Formula, System, Theory, Remark, Result
an interstitial O2 molecule in amorphous In-Ga-Zn oxide (In:Ga:Zn = 1:1:2), "at a site beside a void where it rests at charge 0 as a triplet O2 molecule, with O bonded to no metal, and O bonded to no metal", DD-PBE0, "a learned potential made the glass; not checked against measurements, and a related check on crystals missed; one site in one model", effective correlation energy U -0.11 eV
near-interfacial Si-site C in the SiO2/4H-SiC(1-100) system, "1.1 Å into the 4H-SiC from interface 1, at a site bonded to 3 C + 1 O", TASK, one site in one model; the same calculation in HSE06 missed its lab check, "effective correlation energy U (negative for negative-U behavior), charge state 0 3.37 eV; effective correlation energy U (negative for negative-U behavior), charge state -1 0.03 eV"
"hole-induced peroxide defect (self-trapped holes, net charge +2) in underdense amorphous InGaZnO4 (5.53 g/cm³)", mean value for sites at the upper edge of the valence band, HSE06 (relaxed in HSE06), "a learned potential made the glass; not checked against measurements, and a related check on crystals missed", effective correlation energy U -0.64 eV
an O vacancy near the interface of amorphous SiO2 on monolayer MoS2, "2.7 Å into the amorphous SiO2 from interface 1, at a site bonded to 2 Si", r2SCAN+rVV10, one site in one model; not converged with the cell's size; the same calculation in HSE06 missed its lab check, "effective correlation energy U (negative for negative-U behavior), charge state +1 -0.47 eV"
O_i in a-In-Ga-O (In:Ga = 1:1), "at a site where it rests at charge 0 as a peroxide ion, with O bonded to Ga at 1.96 Å, Ga at 2.01 Å, and O bonded to Ga at 1.89 Å", DD-PBE0, "a learned potential made the glass; not checked against measurements, and a related check on crystals missed; a single hole may be bound too weakly; one site in one model", effective correlation energy U -0.57 eV
O_i in a-Ga-Zn-O (Ga:Zn = 1:1), "at a site where it rests at charge 0 as a peroxide ion, with O bonded to Zn at 2.02 Å, Ga at 2.04 Å, Zn at 2.25 Å, and O bonded to Zn at 1.99 Å, Zn at 2.02 Å", DD-PBE0, "a learned potential made the glass; not checked against measurements, and a related check on crystals missed; a single hole may be bound too weakly; one site in one model", effective correlation energy U -0.93 eV
interstitial O2 molecule in a-InGaZnO of composition In:Ga:Zn = 3:2:1, "adjacent to a void, where the charge 0 state is a triplet O2 molecule with no metal bound to either O", HSE06, "a learned potential made the glass; not checked against measurements, and a related check on crystals missed; one site in one model", effective correlation energy U 0.66 eV
interstitial oxygen in amorphous indium gallium zinc oxide (In:Ga:Zn = 3:1:2), "site geometry at q = 0: peroxide, O(1)–In 2.12, 2.20 Å, O(2)–Zn 2.03 Å, O(2)–In 2.19, 2.27 Å", HISS, "a learned potential made the glass; not checked against measurements, and a related check on crystals missed; a single hole may be bound too weakly; one site in one model", effective correlation energy U -0.31 eV
"N-doped amorphous In-Ga-O (one N_O, In:Ga = 1:5)", "on a fourfold-coordinated O site with Ga (1.91, 2.06, 2.07 Å) and In (2.33 Å) neighbors in the pristine host", DD-PBE0, "a learned potential made the glass; not checked against measurements, and a related check on crystals missed; a single hole may be bound too weakly; one site in one model", effective correlation energy U -0.50 eV
interstitial oxygen in amorphous indium gallium zinc oxide (In:Ga:Zn = 1:4:1), "at a site where it rests at charge 0 as a peroxide ion, with O bonded to Ga at 2.03 Å, Ga at 2.10 Å, and O bonded to Zn at 2.03 Å, In at 2.17 Å, In at 2.25 Å", HSE06, "a learned potential made the glass; not checked against measurements, and a related check on crystals missed; a single hole may be bound too weakly; one site in one model", effective correlation energy U -0.74 eV
interstitial O2 molecule in a-InGaZnO of composition In:Ga:Zn = 10:1:1, "site bordering a void, molecular O2 with S = 1 for q = 0, O–Zn bond length 2.49 Å, other O without metal bonds", r²SCAN, "a learned potential made the glass; not checked against measurements, and a related check on crystals missed; one site in one model; includes a lasting rearrangement of the glass", effective correlation energy U -0.47 eV
interstitial O near the interfaces of HfO2 on an interfacial SiO2 layer on Si(001), "within the amorphous SiO2 layer, 1.1 Å from its boundary with the upper (001) face of Si (interface 1), q = 0: bound to 2 Si, q = -2: bound to 2 Si", HISS, one site in one model; the defect moves or rebonds away from this site; not converged with the cell's size; its depth differs with its charge; the same calculation in HSE06 missed its lab check, "effective correlation energy U (negative for negative-U behavior), charge state -1 -9.53 eV"
an O vacancy near the interface of amorphous HfO2 on amorphous InGa3Zn2O8, "6.3 Å into the amorphous InGa3Zn2O8 from interface 1, at a site bonded to 2 Ga + 1 In", HISS, one site in one model; a nearby site is lower; a lower state of another sort isn't counted; a lower structure may be missing; the same calculation in HSE06 missed its lab check, "effective correlation energy U (negative for negative-U behavior), charge state +1 -1.57 eV"
"peroxide O-O dimer (self-trapped holes, defect charge +2) in amorphous In-Ga-O (2:1 In:Ga)", "on atoms within a few Å of an O site at the VBM, initial O–In bond lengths 2.14, 2.19, 2.20 and 2.27 Å", HSE06, "a learned potential made the glass; not checked against measurements, and a related check on crystals missed; a single hole may be bound too weakly; one site in one model", effective correlation energy U -0.77 eV
near-interface Si dangling bond with three O back-bonds at SiO2/Si-strained Si0.75Ge0.25(110), distance from interface 2 into the amorphous SiO2: 4.3 Å, HISS, one site in one model; the same calculation in HSE06 missed its lab check, "effective correlation energy U (negative for negative-U behavior), charge state 0 1.31 eV"
V_O near the Al2O3/4H-SiC(0001) interface, "5.9 Å into amorphous Al2O3 from interface 1 (Si face, (0001), of 4H-SiC), site bonded to 3 Al", TASK, one site in one model; includes a wider rearrangement of the stack; not converged with the cell's size; a lower structure may be missing; the same calculation in HSE06 missed its lab check, "effective correlation energy U (negative for negative-U behavior), charge state +1 -1.06 eV"